Computed values

germanium (100)-(2×1) whose dimers each hold one SH and one hydrogen, with all SH on the same side of the row, etch step (*Ge)2(*GeH)Ge(SH) + HF(g) + HF(g) → (*Ge)2GeF(SH) + *GeH2 + HF(g) (HF breaking the Ge-Ge dimer bond, with a second HF as the proton's relay), at a site where one Ge atom starts bonded to S at 2.26, Ge at 2.45, Ge at 2.46, Ge at 2.50 Å, 1.28 nm² cell; transition-state theory on r²SCAN+rVV10 (remark: this method missed its lab check on barriers; the relay never takes the proton); log10 of the rate constant of crossing the barrier in s⁻¹ (from the adsorbed state, 25 °C) -14.6; log10 of the rate constant of crossing the barrier in s⁻¹ (from the adsorbed state, 250 °C) -2.6; log10 of the rate constant of crossing the barrier in s⁻¹ (from the adsorbed state, 600 °C) 3.8
NiSi (Pnma), randomly placed Ru atoms on Ni sites, 12.0 per 100 lattice sites, or 24% of the Ni sites; DFT (PBEsol) (remark: a cell changed shape, which a film might not allow); root-mean-square displacement of the atoms from their lattice sites 0.11 Å; largest principal strain against the perfect crystal at equal volume (in any cell, uncertain by up to 2 points) 7.9 %
NH2 adsorbed on hydroxylated α-Al2O3(0001), with 5.1 terminal OH and 5.1 bridging OH per nm², coverage 0.73 per nm², intact; HSE06-D3//r²SCAN+rVV10 (remark: not checked against measurements; at best metastable, as a reacted form is lower in r2SCAN+rVV10; a bond of the surface opens); adsorption energy (negative if bound) -0.93 eV
pristine rhodium (111) substrate, C atom (in C2H6N; bonded to 3 H and N; one of 2 alike) of the adsorbed product of the step SiMe3(NMe2) → SiMe3* + NMe2*, coverage 1.01 per nm²; RPBE ΔSCF on r²SCAN+rVV10 geometries (remark: not checked against measurements; the product may have lower forms); core-level C 1s binding-energy shift (relative to C bonded to 3 H and N in gaseous SiMe3(NMe2), after adding the adsorbate-free surface's work function) -1.09 eV
Si0.5Ge0.5(100)(2×1) with two H per dimer (one on each atom), etch step (*Ge)(*Si)SiF2 + HF(g) + H2O(g) → (*Ge)SiF3 + *SiH + H2O(g) (HF breaking the Si-Si back bond, with H2O as the proton's relay; once the site has reacted with 1 HF), at the Si that starts bonded to F at 1.60, F at 1.61, Si at 2.35 and Ge at 2.39 Å, whose 2.35 Å bond breaks, 1.22 nm² cell; r²SCAN+rVV10 (remark: its k-points omit Γ, so the gap may be too wide; one random arrangement of the alloy); theoretical gap of the thin slab with its surface states (before the step) 1.72 eV; theoretical gap of the thin slab with its surface states (at the transition state) 1.56 eV; theoretical gap of the thin slab with its surface states (after the step, with any gaseous product gone) 1.81 eV
amorphous 1:1:4 indium-gallium-zinc oxide, 13 O atoms (those within 4 Å of the defect) at interstitial H (charge -1; as H on metal; nearest metals Zn at 1.8 Å, Ga at 1.8 Å, Zn at 2.2 Å, Zn at 2.5 Å and Zn at 2.7 Å); r2SCAN meta-GGA (remark: not checked against measurements; a learned potential made the glass; usually not the lowest form at this charge; without the cell's charged background, about 0.2 eV higher per unit of positive charge); mean initial-state O 1s binding-energy shift (relative to the same atoms without the defect) -0.07 eV
pristine molybdenum (110) substrate, N atom (in C10H24N3W; bonded to C and W, and to 2 Mo of the surface) of reacted W(NtBu)2(NMe2)2 (split into C10H24N3W (on Mo) and C2H6N (on Mo)), coverage 0.65 per nm²; r²SCAN on r²SCAN+rVV10 geometries (remark: other products may be lower); Bader charge of N (ground state) -1.31 e; Bader charge of N (with the core hole, counting its charge) -1.21 e; adsorbate's gain of Bader electrons with the core hole (which overstates the charge transfer) 0.80
CH3CH2CCHCHCHCH adsorbed on the Co/Si termination of CoSi2(110); rev-vdW-DF2; net Bader charge on the adsorbate -2.19 e; work function change on adsorption (one adsorbate per 1.21 nm²) -0.58 eV; highest harmonic wavenumber of the adsorbate 3021 cm-1
cubic BeSe (beryllium selenide) (F-43m), cleavage along the (111) plane, cut between atomic planes 2.24 Å apart, with Be outermost on one side and Se on the other; r2SCAN meta-GGA; rigid separation energy (at a rigid opening of 1.05 Å) 1.628 J/m²; rigid separation energy (at a rigid opening of 1.4 Å) 2.177 J/m²; rigid separation energy (at a rigid opening of 1.9 Å) 2.792 J/m²; rigid separation energy (at a rigid opening of 2.6 Å) 3.266 J/m²; rigid separation energy (at a rigid opening of 3.6 Å) 3.529 J/m²
amorphous HfO2 with a surface OH density of 6.7 nm⁻², N atom (bonded to 2 C and Mo; one of 2 alike) of intact adsorbed Mo(NMe2)4, coverage 0.84 per nm²; r²SCAN+rVV10 (remark: one small patch, and a learned potential made the glass; a lower magnetic state wasn't used; at best metastable, as a reacted form is lower); shortest bond length N-C 1.45 Å; longest bond length N-C 1.46 Å; bond length N-Mo 1.95 Å; height above the adsorbate-free surface's top heavy atom 0.9 Å
amorphous 2:3:1 indium-gallium-zinc oxide, O atom (bonded to 1 In, 2 Ga and 1 Zn at 1.90 to 2.47 Å), defect-free, quenched sample 8; r2SCAN meta-GGA (remark: such values missed their lab check; a learned potential made the glass); quadrupole coupling C_Q of ¹⁷O 6.05 MHz; field-gradient asymmetry η 0.16
bare InAs(110), O atom (in ClMoO2; bonded to Mo, and to In of the surface; one of 2 alike) of the adsorbed product of the step MoO2Cl2 → MoO2Cl* + Cl*, coverage 0.64 per nm²; r²SCAN on r²SCAN+rVV10 geometries (remark: the product may have lower forms; less sure, as electrons probably drifted into a level that the hole pulls down); Bader charge of O (with the core hole, counting its charge) -0.64 e; adsorbate's gain of Bader electrons with the core hole (which overstates the charge transfer) 0.60
MgO (Fm-3m), Al on Mg's site next to N on O's site, charge 0; r2SCAN meta-GGA (remark: such values missed their lab check, which had only other elements; the frozen core may make Mg's shifts 10 to 20% too large); initial-state Mg 2p binding-energy shift from the perfect crystal (mean over 4 atoms 2.3 Å from the defect's centre) -0.43 eV; initial-state Mg 2p binding-energy shift from the perfect crystal (one atom 3.1 Å from the defect's centre) -0.25 eV; initial-state Mg 2p binding-energy shift from the perfect crystal (mean over 4 atoms 3.2 Å from the defect's centre) 0.05 eV
zinc blende GaP (F-43m), migration of the B interstitial, path: the lowest for long-range travel, charge -1; DFT (PBEsol) (remark: a rival form or path lies close; not checked against measurements); lowest principal value of the saddle's elastic dipole less the ground state's orientation average (positive if it expands the crystal) -5.3 eV; middle principal value of the saddle's elastic dipole less the ground state's orientation average (positive if it expands the crystal) 0.0 eV; highest principal value of the saddle's elastic dipole less the ground state's orientation average (positive if it expands the crystal) 11.9 eV
hydroxylated wurtzite ZnO(10-10) with 3.0 terminal OH, 3.0 bridging OH and 3.0 H2O per nm², C atom (in C3H9Si; bonded to 3 H and Si; one of 3 alike) of reacted SiMe3Cl (split into C3H10OSi (with OH from the slab, with no bond to the surface) and Cl (on Zn)), coverage 0.75 per nm²; HSE06 ΔSCF on r²SCAN+rVV10 geometries (remark: not checked against measurements; other products may be lower); core-level C 1s binding-energy shift (relative to C bonded to 3 H and Si in gaseous SiMe3Cl) -1.21 eV
rutile GeO2 (P42/mnm), Au atom occupying a Ge lattice site, net spin 0 μB at charge +1 and 1 μB at charge 0, in a metastable form at charge 0; DD-r²SCAN + one-dimensional multiphonon theory with HSE06 coupling (remark: the carrier changes its orbital on the way; from an extrapolated curve; other routes probably dominate; such values missed their lab check badly, and real capture can be far faster); direct multiphonon capture cross-section at 300 K (electron capture at charge +1) 4e-18 cm²
Nb_Co defect 2.1 Å beneath the Al/Co-terminated (110) surface of CoAl; rev-vdW-DF2 (remark: run without spin, though it may be magnetic); height of Nb above the clean surface's top atoms -1.64 Å; displacement of Nb from the lattice site 0.50 Å; distance from Nb to the nearest Co 2.37 Å; distance from Nb to the nearest Al 2.64 Å; Bader charge of Nb 0.21 e; largest displacement of a host atom 0.57 Å
Cl_Co substitutional defect at the coincidence interface of CoSi2(111) terminated by Si and two graphene layers, one solute atom per 1.10 nm², matched at 3:7 surface cells, rotated by 10.9°, graphene strained by 0.1% and 0.1%; r²SCAN+rVV10 (remark: not checked against measurements; an idealized interface, with no sites tried inside the graphene); free-surface segregation energy from a substitutional site in bulk CoSi2 (negative if bound) (solute on the graphene fracture surface) -1.07 eV
hydrogen loss from adsorbed CHC (CHC* → C2* + H*) on the Mo/Si-terminated (110) slab of tetragonal MoSi2; optB88-vdW//rev-vdW-DF2 (remark: not checked against measurements); reaction energy (each species adsorbed separately) 0.19 eV
single Mn atom adsorbed on W(110) at a biaxial strain of −1.5%; RPBE (remark: the same calculation in r2SCAN+rVV10 missed its lab check on metal adatoms); adsorption energy from the free atom (negative if bound) -3.078 eV
product complex (PC) for the ligand exchange RuHF4(g) + AlH3(g) → RuH2F3(g) + AlH2F(g), quartet; ωB97X-V; F-Al distance (additional bond between the two reactants) 1.83 Å; F-Al Mayer bond order (additional bond between the two reactants) 0.57; total Hirshfeld charge on the first reactant's atoms -0.10 e; net spin population on the first reactant's atoms 2.74
α-Ga2O3 (R-3c) with Ti on 6.25% of the Ga sites (2.6×10²¹ cm⁻³), periodic array of neutral dopants, at the undoped r2SCAN lattice, site symmetry 1, no spin-orbit coupling; r2SCAN meta-GGA (remark: not checked against measurements; another form is close in energy, and other methods may prefer it); share of the conduction band edge on Ti 0.8 %; spin splitting of the conduction band edge (minority minus majority) 0.013 eV
a Ga dangling bond (backed by three N) with added H near the interface of Si3N4 on the polar faces of GaN, 0.6 Å into the GaN from interface 1, the Ga face, (0001), of GaN against Si3N4; TASK (remark: one site in one model; a metastable level in HSE06; a lower structure may be missing; the passivant doesn't stay bonded at the defect; a form with H as a separate proton is probably lower; the defect moves or rebonds away from this site; the same calculation in HSE06 missed its lab check); transition level above valence band of GaN (-1/-2) 0.75 eV
gaseous VCl3I; ωB97M-V//ωB97X-D3(BJ); ground-state spin multiplicity 2
aqueous-phase Ge–O bond breaking by the OH⁻ anion in germanium silicate modeled by the GeF3-OSi(OH)3 cluster, 3 further explicit waters, etchant at 1 mol/L, associative path; PBE0-D3(BJ)/SMD//B3LYP-D4 (remark: this method missed its lab check); Gibbs energy of the fifth intermediate relative to the separated reactants (adduct, 25 °C) -100.0 kJ/mol; Gibbs energy of the sixth transition state relative to the separated reactants (Ge-O breaks, 25 °C) -97.9 kJ/mol; Gibbs energy of the product complex relative to the separated reactants (25 °C) -121.6 kJ/mol
reaction Ni(tmeda)(C2H5)Cl* → Ni(tmeda)Cl* + C2H5* on Al-terminated NiAl(100), tmeda: tetramethylethylenediamine; rev-vdW-DF2 (remark: this method missed its lab check; a bond is so stretched that an adsorbate may be little more than its pieces; a pose with a barely broken bond is lower; no saddle, as the path falls straight to the products); energy of the proposed path's top above the adsorbed reactant 0.01 eV
polar Pca2₁ ZrO2 containing Ho on 6.25% of cation sites together with compensating O-site vacancies on 1.56% of O sites, stress-free, one quasi-random Zr30Ho2O63 cell; DFT (PBEsol) (remark: not checked against measurements); mean optical permittivity 5.43
amorphous SiO2 with a surface OH concentration of 4.1 per nm², reaction O-H* + O-Mn(iPr-amd)* → (O)2Mn* + HiPr-amd (later ligand exchange; following O-H* + Mn(iPr-amd)2 → O-Mn(iPr-amd)* + HiPr-amd; the grafted Mn is bonded to one O and one OH of the surface; iPr-amd = N,N'-diisopropylacetamidinato), 1.45 nm² cell; transition-state theory on r²SCAN+rVV10 (remark: this method missed its lab check on barriers; a second program differs on some of this step's energies; one patch of a glass that a learned potential made; the products lie above the transition state); log10 of the rate constant of crossing the barrier in s⁻¹ (100 °C) 11.8; log10 of the rate constant of crossing the barrier in s⁻¹ (200 °C) 11.9; log10 of the rate constant of crossing the barrier in s⁻¹ (300 °C) 12.1; log10 of the rate constant of crossing the barrier in s⁻¹ (400 °C) 12.1
GaAs (111)A (clean, 2x2 reconstruction), neutral Sn atom on Ga's site, 1.66 nm² cell; RPBE//r²SCAN+rVV10 (remark: r2SCAN+rVV10 missed its lab check); segregation energy from the fifth atomic layer to the top atomic layer (negative if favourable) -0.79 eV; segregation energy from the fifth atomic layer to the third atomic layer (negative if favourable) -0.14 eV
P6_3mc InN with a substitutional Si_In concentration of 8.9×10²⁰ cm⁻³ (2.78% of In sites), periodic array of neutral dopants, at the undoped r2SCAN lattice, no spin-orbit coupling; TASK on r²SCAN geometries (remark: not checked against measurements); Fermi level above the conduction band edge (undoped host with as many electrons in jellium) 1.546 eV
GaN(0001), with OH on three in four of the top Ga atoms and H2O on the rest, recoil ejection of Ga(OH) from the surface, kick along the outward normal to the group Ga(OH) as a whole, which has 3 Ga-N bonds to the surface and whose Ga lies 2.34 Å below the highest atom, 1.05 nm² cell at 0 K, one trajectory after a recoil of 11.01 eV; r²SCAN molecular dynamics; kinetic energy of the Ga(OH) along the normal (at 151.3 fs) 0.65 eV; kinetic energy of the Ga(OH) along the normal (at 193.3 fs) 0.61 eV
tin-doped tetragonal-phase ZrO2 (P42/nmc), doping level 6.25% of cation sites, clamped to the polar phase's (111) plane at +2% biaxial strain, in its own lowest orientation, one quasi-random Zr30Sn2O64 cell; r²SCAN+rVV10 (remark: not checked against measurements; the tetragonal cell is distorted, and is tetragonal only on average); shortest edge of the pseudocubic cell 5.109 Å; middle edge of the pseudocubic cell 5.113 Å; longest edge of the pseudocubic cell 5.261 Å